Simulation summary

Crystal  Symmetry  Functional  Remark  E_f [eV/atom]  lab value
Ga₂Al₃P₃As₂  No. 160  HSE  -  -0.61  -
MgAg₂GeS₄  No. 111  r²SCAN+D3(BJ)  doubtful: it includes the strain energy of another functional's geometry  -0.67  -
Cs₂ThBr₆  No. 164  PET-OMat-S (machine-learned potential)  -  -2.00  -
TaNiCo₄  No. 216  r²SCAN  -  -0.05  -
Ti₁₀PbSi  No. 12  HSE  -  -0.15  -
V₄C₃O  No. 65  r²SCAN  -  -0.97  -
Sr2Zn2In2Cd3Ga  C2  r²SCAN+rVV10  -  -0.34  -
WMo₂S₂Se₄  No. 8  LDA  doubtful: it includes the strain energy of another functional's geometry  -0.80  -
CsRbLiAlH₆  No. 156  mBEEF  -  -0.38  -
Ca2PtO4  Cmmm  SevenNet-l3i5 (machine-learned potential)  -  -2.01  -
Ni₂CuAl₃  No. 65  optB86b-vdW  -  -0.53  -
Sn₄BN₃  No. 221  PET-OMAD-S (machine-learned potential)  -  0.42  -
Ca3Al2O6  I4/mmm  LDA  doubtful: it includes the strain energy of another functional's geometry  -3.42  Ca3Al2O6 (Pa-3): formation enthalpy -3600 kJ/mol (298 K)
Ga3BP4  P-4m2  r²SCAN  -  -0.35  -
Cd2Zn3Se4Te  R3m  r²SCAN  -  -0.72  -
LiCuInAlSe₄  No. 82  r²SCAN  -  -0.90  -